Computed values

r²SCAN predicts that orthorhombic chromium(III) nitride [Immm, no. 71] has a DOS effective mass md* of the conduction band of 0.54 mₑ, a CB effective density of states at room temperature of 1e+19 cm⁻³, an energy offset of the next same-spin conduction band of 0.00 eV, an effective mass of holes of 1.0 mₑ, a hole density-of-states effective mass of 2.9 mₑ and an effective density of states in the valence band at room temperature of 1.2e+20 cm⁻³. r2SCAN+rVV10 shifted to the HSE06 gap gives orthorhombic C9H20N4 [Cmc2_1, no. 36] a direct absorption onset at α = 1 μm⁻¹ of 6.11 eV, a calculated absorption onset relative to the band gap of 0.05 eV, a direct absorption onset at α = 10 μm⁻¹ of 6.20 eV, an α at 589 nm (direct transitions only) of 0.00 per μm and an ideal solar cell efficiency for a 0.5 μm thick absorber with direct absorption only of 0.0 %.